Computed values

Formula, Space group, Method, Remark, Result
Ni21InB20, Pm-3m, r2SCAN, -, elastic constant (C11) 392 GPa; elastic constant (C12) 147 GPa; elastic constant (C44) 91.6 GPa
BaNi8P4, I4/m, r2SCAN, -, mean Bader charge (Ba) 1.31 e; mean Bader charge (Ni) 0.10 e; mean Bader charge (P) -0.52 e
Fe₂GaSi, "Pm-3m, no. 221", r2SCAN, -, states at the Fermi level 0.69 per eV per atom
Y₄ScS₇, "Cm, no. 8", r2SCAN, -, calculated band gap 0.00 eV
Zr₃RhAl₃Si₂, "P-62m, no. 189", r2SCAN, -, mean interband ε2 from 800 to 2500 nm 33
Sc₂Rh₃Sn, "P-3m1, no. 164", r2SCAN, elastically unstable, density 8.71 g/cm³
Sc₂Ir₁₂P₇, "P-6, no. 174", r2SCAN, -, formation energy -0.68 eV/atom
Zr₆CoZn₂, "P-62m, no. 189", r2SCAN, -, reflectance (450 nm) 54 %; reflectance (550 nm) 56 %; reflectance (633 nm) 58 %; reflectance (650 nm) 57 %